{"formula": "Au4Pb3(114) surface", "sg": "#63", "xc": "r2SCAN meta-GGA", "work function [eV]": 4.3}
{"formula": "Mn5B3", "sg": "#140", "xc": "r2SCAN meta-GGA", "width of the hyperbolic range of photon energy [eV]": 0.00, "chroma C*": 4, "lightness L*": 80, "redness a*": 0.00, "yellowness b*": 4, "least plasma energy over polarisations [eV]": 2.61}
{"formula": "Al2SiTe", "sg": "#122", "xc": "DD-r2SCANH with spin-orbit coupling", "computed band gap [eV]": 1.6}
{"formula": "Pt8Ga2As", "sg": "P4/mmm", "xc": "r2SCAN meta-GGA", "net moment [μB per atom]": 0.0}
{"formula": "Nb4NiGe", "sg": "#97", "case": "spin-orbit: if heavy", "xc": "r2SCAN meta-GGA", "resistivity at 300 K of a square wire 8 nm wide in r2SCAN, with any correction for spin-orbit coupling [μΩ cm]": 89.9}
{"formula": "TiCr2", "sg": "#227", "xc": "r2SCAN meta-GGA", "density [g/cm³]": 6.35, "energy above competing phases [meV/atom]": 80, "cohesive energy [eV/atom]": 3.79, "states at Fermi level [per eV per atom]": 0.46}
{"formula": "Sr2Sn", "sg": "#62", "case": "temperature: 900, bands: hse06", "xc": "Boltzmann transport at a constant relaxation time (r2SCAN's bands fitted to HSE06's, with spin-orbit coupling)", "Seebeck coefficient without doping at 900 K [μV/K]": -204}
{"formula": "Tl3PO4", "sg": "#173", "xc": "r2SCAN+rVV10", "shear modulus [GPa]": 14, "Young's modulus [GPa]": 34}
{"formula": "AgAlGeSe4", "sg": "I-4", "case": "(100) surface", "xc": "r2SCAN+rVV10", "surface energy [J/m²]": 0.7}
{"formula": "LaNiCuSn2", "sg": "P4/nmm", "case": "(111) surface, no spin", "xc": "r2SCAN meta-GGA", "surface energy [J/m²]": 1.1}
{"formula": "Ta3N(21-31) surface", "sg": "#182", "xc": "r2SCAN meta-GGA", "surface energy [J/m²]": 2.8}
{"formula": "chalcopyrite MgSnP2", "xc": "full matrix elements in PBEsol, on HSE06's bands", "hole mobility from full matrix elements [cm²/(V s)]": 140}